LiCa3Ni8O16 in P1, No. 1 by r²SCAN → magnetic moment 0.25 μB per atom